DFT results

Crystal & Symmetry & Case & Method & Result \\
\hline
monoclinic Hg$_{2}$Zn$_{2}$STe$_{2}$Se & #6 & - & r2SCAN+SOC & V/N 27.8 Å³/atom \\
Rh2Sn3Si & Fmm2 & - & rev-vdW-DF2 & DOS within ~0.2 eV of E$_{F}$ 0.391 states/eV per atom \\
orthorhombic niobium molybdenum arsenide (NbMoAs$_{2}$) & #44 & - & DFT-r2SCAN & electron-phonon coupling parameter 0.303; 300 K electron mean free path 7.653 nm \\
monoclinic Hg$_{3}$Zn$_{3}$Se$_{4}$Te$_{2}$ & #8 & pressurized to 0.5 GPa & B1WC & theoretical E$_{g}$ (direct) 0.702 eV \\